Simulation summary

LAK run on O12Se3W in C2 finished: computed VBM–CBM gap = 0.76 eV